Calculated properties

the gas-phase protolysis Cu(hfac)(vtms) + H2O2 → Cu(vtms)(OOH) + Hhfac, Hhfac: hexafluoroacetylacetone (enol), hfac: hexafluoroacetylacetonate, vtms: vinyltrimethylsilane, SiC5H12 by ωB97X-D3(BJ) -> Cu-O distance (new bond in the first product) 1.82 Å, Cu-O Mayer bond order (new bond in the first product) 0.83, Hirshfeld charge on the Cu in the first product 0.42 e, H-O distance (new bond in the second product) 0.99 Å, H-O Mayer bond order (new bond in the second product) 0.88